Computed values

Task: estimate the r2SCAN result for the Rh2ZrSn(112) surface [I4/mmm].
Answer: workfunction 4.05 eV

Q: What does PBEsol give for V-phase Sc2AlSi2?
A: The formation energy per atom is -0.78 eV per atom.

Q: What does r2SCAN+rVV10 give for Cs7Zn12InSe16 [P1]?
A: The density is 5.03 g cm⁻³, the decomposition energy (negative if stable) is 62 meV/atom and the E_coh per atom is 2.98 eV per atom.

Task: estimate the r2SCAN result for CoNi [R-3m].
Answer: formation energy per atom 0.02 eV per atom